{"compound": "trigonal ordered Hf0.2Ti0.8Te2", "space_group": "P-3m1", "method": "rVV10", "DOS within ~0.4 eV of EF [states/eV per atom]": 0.543}
{"compound": "trigonal Si7Ti10", "space_group": "P-31m", "system": "neutral O_i defect, 34-site supercell, μ_Si at the Si-rich limit", "method": "HSE06 hybrid DFT", "remark": "doubtful: it includes the strain energy of another functional's geometry", "defect formation enthalpy ΔHf [eV]": -4.06}
{"compound": "tetragonal Ca6Mg2Sr", "space_group": "P4/mmm", "system": "Cd_Ca defect (site 2 of 3), substitution level 1/24", "method": "r2SCAN+SOC", "remark": "doubtful: it includes the strain energy of another functional's geometry", "substitution energy [eV]": -0.32}
{"compound": "tetragonal IrO4Ru", "space_group": "I41md", "system": "(110) face, thickness t = 11.2 Å", "method": "PBEsol+DMFT", "maximum dynamically screened moment of a d shell in the paramagnetic state [Bohr magnetons]": 0.609, "largest instantaneous d-shell magnetic moment [Bohr magnetons]": 1.690, "quasiparticle mass enhancement": 1.237}
{"compound": "Pd8CuSi2", "space_group": "Immm", "system": "(001) surface, 17.1 Å film", "method": "r2SCAN meta-GGA", "surface formation energy [J/m2]": 1.53}
{"compound": "tetragonal ordered Ta2W0.5Mo0.5", "space_group": "P4/mmm", "system": "(110) face, thickness t = 6.8 Å", "method": "DFT (PBEsol)", "surface formation energy [J/m2]": 2.94}
{"compound": "Fr4TeO5", "space_group": "I4", "system": "Nb substituting for Te, 1 in 4", "method": "r2SCAN meta-GGA", "remark": "doubtful: the cell's symmetry or starting geometry may have kept it from a lower structure", "computed maximum gap around the Fermi energy [eV]": 1.734, "computed HOMO-LUMO gap [eV]": 0.399}
{"compound": "trigonal Nb5Ta4", "space_group": "P-3m1", "method": "HSE06 hybrid DFT", "DOS within ~0.2 eV of EF [states/eV per atom]": 1.125}